DFT results

[r2SCAN shifted to the HSE06 gap] BiO₄Zr in P1̄: calculated blueshift of the absorption onset from the bandgap = 0.33 eV, direct-transition absorption onset at α = 10 × 10⁴ cm⁻¹ = 2.91 eV, optical absorption coefficient for vertical transitions at a wavelength of 589 nm = 0.00 per μm, photovoltaic efficiency limit of a 0.5 μm film from direct optical transitions = 11.6 %
[r2SCAN shifted to the HSE06 gap] CuH₅Li₄ in R3̄m: calculated blueshift of the absorption onset from the bandgap = 0.00 eV, direct-transition absorption onset at α = 10 × 10⁴ cm⁻¹ = 2.07 eV, optical absorption coefficient for vertical transitions at a wavelength of 589 nm = 12 per μm, photovoltaic efficiency limit of a 0.5 μm film from direct optical transitions = 22.9 %
[r2SCAN+rVV10 shifted to the HSE06 gap] Bi₂MgTe₄ in R3̄m: calculated blueshift of the absorption onset from the bandgap = 0.42 eV, direct-transition absorption onset at α = 10 × 10⁴ cm⁻¹ = 1.90 eV, optical absorption coefficient for vertical transitions at a wavelength of 589 nm = 23 per μm, photovoltaic efficiency limit of a 0.5 μm film from direct optical transitions = 23.0 %
[r2SCAN+rVV10 shifted to the HSE06 gap] Sr2SnSe4 in P21/m: calculated blueshift of the absorption onset from the bandgap = 0.06 eV, direct-transition absorption onset at α = 10 × 10⁴ cm⁻¹ = 3.02 eV, optical absorption coefficient for vertical transitions at a wavelength of 589 nm = 0.00 per μm, photovoltaic efficiency limit of a 0.5 μm film from direct optical transitions = 16.4 %
[r2SCAN+rVV10 shifted to the HSE06 gap] AuPaRbTe₃ in Cmcm: calculated blueshift of the absorption onset from the bandgap = 0.10 eV, direct-transition absorption onset at α = 10 × 10⁴ cm⁻¹ = 2.89 eV, optical absorption coefficient for vertical transitions at a wavelength of 589 nm = 1.7 per μm, photovoltaic efficiency limit of a 0.5 μm film from direct optical transitions = 20.9 %
[r2SCAN+rVV10 shifted to the HSE06 gap] AgFr₅O₂Po in P4/mmm: calculated blueshift of the absorption onset from the bandgap = 0.97 eV, direct-transition absorption onset at α = 10 × 10⁴ cm⁻¹ = 3.10 eV, optical absorption coefficient for vertical transitions at a wavelength of 589 nm = 0.022 per μm, photovoltaic efficiency limit of a 0.5 μm film from direct optical transitions = 7.4 %
[r2SCAN+U shifted to the HSE06 gap] AgF₆NiRu in P3̄1c: calculated blueshift of the absorption onset from the bandgap = 0.09 eV, direct-transition absorption onset at α = 10 × 10⁴ cm⁻¹ = 4.51 eV, optical absorption coefficient for vertical transitions at a wavelength of 589 nm = 0.00 per μm, photovoltaic efficiency limit of a 0.5 μm film from direct optical transitions = 3.2 %
[r2SCAN+rVV10 shifted to the HSE06 gap] Cl₆CuU in Cm: calculated blueshift of the absorption onset from the bandgap = 0.03 eV, direct-transition absorption onset at α = 10 × 10⁴ cm⁻¹ = 2.61 eV, optical absorption coefficient for vertical transitions at a wavelength of 589 nm = 0.00 per μm, photovoltaic efficiency limit of a 0.5 μm film from direct optical transitions = 11.2 %
[r2SCAN+rVV10 shifted to the HSE06 gap] Br₂I₂PdTl₂ in Pmm2: calculated blueshift of the absorption onset from the bandgap = 1.05 eV, direct-transition absorption onset at α = 10 × 10⁴ cm⁻¹ = 2.88 eV, optical absorption coefficient for vertical transitions at a wavelength of 589 nm = 0.62 per μm, photovoltaic efficiency limit of a 0.5 μm film from direct optical transitions = 10.9 %
[r2SCAN shifted to the HSE06 gap] Na6BiF12 in P-1: calculated blueshift of the absorption onset from the bandgap = 0.02 eV, direct-transition absorption onset at α = 10 × 10⁴ cm⁻¹ = 2.92 eV, optical absorption coefficient for vertical transitions at a wavelength of 589 nm = 0.00 per μm, photovoltaic efficiency limit of a 0.5 μm film from direct optical transitions = 6.4 %
[r2SCAN shifted to the HSE06 gap] BiCdNaO₄ in Imma: calculated blueshift of the absorption onset from the bandgap = 0.91 eV, direct-transition absorption onset at α = 10 × 10⁴ cm⁻¹ = 3.29 eV, optical absorption coefficient for vertical transitions at a wavelength of 589 nm = 0.11 per μm, photovoltaic efficiency limit of a 0.5 μm film from direct optical transitions = 9.1 %
[r2SCAN+U shifted to the HSE06 gap] FeMoO₆Sr₂ in P2₁/c: calculated blueshift of the absorption onset from the bandgap = 0.81 eV, direct-transition absorption onset at α = 10 × 10⁴ cm⁻¹ = 1.25 eV, optical absorption coefficient for vertical transitions at a wavelength of 589 nm = 2.9 per μm, photovoltaic efficiency limit of a 0.5 μm film from direct optical transitions = 3.3 %